| Formula | Case | Theory | Remark | ¹⁷O quadrupole coupling constant (C_Q) [MHz] |
|---|---|---|---|---|
| amorphous InGaZnO4 (cooled at 270 K/ps) | O atom (bonded to 2 In and 2 Zn at 1.95 to 2.24 Å), defect-free, quenched sample 5 | r²SCAN with semicore states | such values missed their lab check; a learned potential made the glass | -2.68 |